First-principles data

Crystal & Space group & Case & Theory & Remark & EA [eV] & experimental value \\
\hline
VCl₃ & P-31m & two-dimensional crystal, layer count 1 & r2SCAN+D3(BJ) & - & 6.08 & - \\
(11-20)-oriented ordered InP₀.₇₅Sb₀.₂₅ surface & R3m & film thickness 4.3 Å & LDA & - & 3.82 & - \\
(100)-oriented BaSrSi surface & Pnma & film thickness 4.2 Å & r2SCAN+SOC & - & 1.84 & - \\
Ge4SSe3 & - & B substituting for Ge (site 3 of 4) in a sheet, 1 in 16 & HSE06 & - & 3.46 & - \\
(11-20)-oriented YScCSe surface & R3m & film thickness 7.1 Å & r2SCAN & - & 2.62 & - \\
(010)-oriented Al₂O₃ surface & P2₁/c & film thickness 6.0 Å & HSE12s & - & 3.15 & Al2O3 (phase not stated): electron affinity 1.35 eV \\
(100)-oriented HfO₂ surface & Pbcn & film thickness 9.8 Å & HSE06 & - & 2.91 & HfO2 (phase not stated): electron affinity 2.5 eV \\
Tl₂HfSe₃ & P2₁/m & two-dimensional crystal, 2L & vdW-DF3-opt2 & - & 3.44 & - \\
HfSnPtS₆ & P312 & two-dimensional crystal, 2L & rVV10 & - & 5.32 & - \\
(110)-oriented Sr₃PbTe₄ surface & P4/mmm & film thickness 13.1 Å & LDA & - & 3.11 & - \\
(110)-oriented KNa₂P surface & Fm-3m & film thickness 12.7 Å & r2SCAN & - & 2.29 & - \\
Cu2InAlTe4 & I-42m & (100) surface, 6.1 Å film & HSE06 & - & 3.52 & - \\
(100)-oriented CaZrV₂O₈ surface & I-4m2 & film thickness 7.0 Å & HSE06 & - & 4.12 & - \\
(100)-oriented CdHg₂STe₂ surface & Imm2 & film thickness 11.2 Å & rev-vdW-DF2 & - & 4.70 & - \\
Sc₂S₂BrI & - & two-dimensional crystal & HISS & doubtful & 3.97 & - \\
(110)-oriented KCuH₂ surface & C2/m & film thickness 8.3 Å & HSE06 & - & 1.21 & - \\